First-principles data

With DFT (LDA), we obtain for LaCu2 (P6/mmm) a density of states within about 0.2 eV of the Fermi level of 0.632 states/eV per atom and a mean Fermi velocity of 5.326 10⁵ m/s.

Calculations on a freestanding sheet of TaLuS₂Se₂ (isotropic in-plane strain of +1%) with DFT (PBEsol) yield a density of states within about 0.2 eV of the Fermi level of 0.123 states/eV per atom, an energy relative to the unstrained cell of 1.427 meV/atom and a mean in-plane stress, positive in tension of 0.695 N/m.

Calculations on a sheet of TiMo3Se4Te4 with PBE+SOC yield a density of states within about 0.2 eV of the Fermi level of 0.401 states/eV per atom.

With PBE+D3(BJ), we obtain for MoTiS2Se2 (P3m1) (remark: doubtful) a density of states within about 0.2 eV of the Fermi level of 0.199 states/eV per atom.

Calculations on Na3Pb2 (C2/m) (+4.5% shear strain between [001] and [010]) with DFT (PBE) (remark: doubtful) yield a density of states within about 0.2 eV of the Fermi level of 0.294 states/eV per atom.

With DFT (PBEsol), we obtain for NbTiN₂ (I4₁/amd) a density of states within about 0.2 eV of the Fermi level of 0.451 states/eV per atom and an energy relative to the C2/m structure of 4.12 meV/atom.

Calculations on NbHf₂CN₂ (I4mm) with SCAN yield a density of states within about 0.2 eV of the Fermi level of 0.283 states/eV per atom.

With DFT (LDA), we obtain for AlCo (R-3m) a density of states within about 0.2 eV of the Fermi level of 0.905 states/eV per atom, a mean Fermi velocity of 3.339 10⁵ m/s, a spin polarisation near the Fermi level of -38.70 % and a largest spin moment on one atom of 0.698 μB.